[transition-state theory on optB88-vdW//r2SCAN+rVV10 (no better than guessing on published processes)] bare Mo(110) versus bare amorphous Al2O3, initial uptake of MoF6 with no inhibitor, at 10 Pa precursor (remark: r2SCAN+rVV10 missed its lab check on sticking probabilities; first steps on ideal surfaces, not a film's selectivity; one patch of a glass that a learned potential made; this approach missed its lab check on selectivity; uptake on Mo(110) may be too high; uptake on bare Al2O3 may be too high): log10 of the uptake rate on Mo(110) over that on bare Al2O3 (250 °C) = 0.0, log10 of the uptake rate on Mo(110) over that on bare Al2O3 (400 °C) = 0.0, log10 of the uptake rate on Mo(110) over that on bare Al2O3 (550 °C) = 0.0